| crystal | space group | functional | result |
|---|---|---|---|
| Fe₅Pt | P-3m1 | r²SCAN | largest atomic moment 3.03 μB; magnetisation 2.27 T; size of the spin polarisation at Fermi level 19 %; lead of parallel spins over the best other order 124 meV per magnetic atom |
| SnMo₂O₇ | Pnna | r2SCAN+rVV10 | largest atomic moment 0.09 μB; magnetisation 0.03 T; size of the spin polarisation at Fermi level 32 % |